HISS+SOC gives Ca2AuPd (P4/mmm) a cell volume per atom of 23.3 A^3/atom.